| formula | space group | system | functional | result |
|---|---|---|---|---|
| BaAuIn | P-6m2 | - | PET-MAD-S 1.6 (machine-learned potential) | atomic volume 31.4 Å^3/atom |
| Zn2Cu3Ge | R-3m, rhombohedral | - | PBEsol | ΔHf 0.02 eV per atom |
| IrRuO4 | Cmmm | 1 + 1 superlattice | r2SCAN+D3(BJ) | ΔHf -1.08 eV per atom |
| Hg3S2Se | Immm, orthorhombic | constrained to the Cd3S2Se lattice | MACE-MPA-0 (machine-learned potential) | lowest zone-center optical phonon frequency (negative if imaginary) 34.33 cm⁻¹ |